Calculated properties

As dangling bond (backed by one Al, one Ga and one In) with added O near the interface of Al₂O₃ on As-terminated In₀.₅Ga₀.₅As(001), 0.8 Å into the In0.5Ga0.5As from interface 2, the lower As-terminated (001) face of In0.5Ga0.5As against Al2O3
functional: hybrid DFT (HSE06)
remark: one site in one model; one charge is only metastable; a lower structure may be missing; the passivant also bonds to other atoms; this method missed its lab check
transition level above valence band of In0.5Ga0.5As (+1/0): 0.55 eV